Computed values

Task: estimate the DFT-HSE06 result for CsSbO2 (C2/c).
Answer: calculated bandgap 3.46 eV

Task: estimate the an optimally tuned hybrid with spin-orbit coupling result for Hg3Ga4Se9 (P1).
Answer: calculated bandgap 1.83 eV